DFT results

Compound & Space group & Theory & C11 [GPa] & C12 [GPa] & C13 [GPa] & C22 [GPa] & C23 [GPa] & C33 [GPa] \\
\hline
ordered CuIn0.5Ga0.5TeSe & C2 & r2SCAN+rVV10 & 100 & 50.0 & 30.3 & 80.7 & 50.0 & 103 \\